Within r2SCAN, BaZrO3 [I4/mcm] (+4.5% shear strain between [110] and [001]) is found to have a mean nearest-neighbour distance of 2.265 Å, a minimum first-shell distance around Zr of 2.104 Å and a longest Zr–neighbour distance in the first coordination sphere of 2.106 Å.

ZnAgIn [P4/nmm] (lattice parameters set to AuAgIn values) was studied in r2SCAN, where its mean nearest-neighbour distance equals 2.845 Å and its average Zn-site bond length (10 nearest neighbors) equals 2.920 Å.

Within HSE06, SiC (silicon carbide) [C2/m] (uniaxial strain ∥ [100]: -3.6%, transverse dimensions constant) is found to have a mean nearest-neighbour distance of 1.723 Å, a minimum first-shell distance around Si of 1.874 Å and a longest Si–neighbour distance in the first coordination sphere of 1.905 Å.

MgHg3SeTe3 [R3m] (lattice parameters set to CdHg3SeTe3 values) was studied in r2SCAN, where its mean nearest-neighbour distance equals 2.738 Å and its average Mg-site bond length (4 nearest neighbors) equals 2.764 Å.

Within r2SCAN, CuBC4N4 (copper(I) tetracyanoborate) [P-43m] (+2.4% biaxial strain parallel to (111), zero out-of-plane strain) is found to have a mean nearest-neighbour distance of 1.283 Å, a minimum first-shell distance around B of 1.601 Å and a longest B–neighbour distance in the first coordination sphere of 1.603 Å.

Within PBEsol, GaAlNAs [R3m] (shear strain of +3.6% between the [0001] and [11-20] directions) is found to have a mean nearest-neighbour distance of 2.081 Å, a minimum first-shell distance around Ga of 1.973 Å and a longest Ga–neighbour distance in the first coordination sphere of 1.973 Å.

Within r2SCAN, K2MgTe2 [Ibam] (lattice parameters set to K2CdTe2 values) is found to have a mean nearest-neighbour distance of 3.104 Å and an average Mg-site bond length (4 nearest neighbors) of 2.815 Å.

SrPt2Al9 [P6/mmm] (on the lattice of SrCo2Al9) was studied in r2SCAN, where its mean nearest-neighbour distance equals 2.540 Å and its average Pt-site bond length (9 nearest neighbors) equals 2.507 Å.

Within r2SCAN, WAl [P4/mmm] (lattice parameters set to TiAl values) is found to have a mean nearest-neighbour distance of 2.814 Å and an average W-site bond length (12 nearest neighbors) of 2.832 Å.

AgCoP [F-43m] (lattice parameters set to RhCoP values) was studied in r2SCAN, where its mean nearest-neighbour distance equals 2.307 Å and its average Ag-site bond length (4 nearest neighbors) equals 2.307 Å.

InB3Sb2As2 [Amm2] (-4.5% biaxial strain parallel to (001), zero out-of-plane strain) was studied in r2SCAN, where its mean nearest-neighbour distance equals 2.180 Å, its minimum first-shell distance around In equals 2.430 Å and its longest In–neighbour distance in the first coordination sphere equals 2.607 Å.

Within r2SCAN, ordered Mg0.25Zn0.75Se [P3m1] (lattice parameters set to MgZn3S4 values) is found to have a mean nearest-neighbour distance of 2.350 Å and an average Se-site bond length (4 nearest neighbors) of 2.364 Å.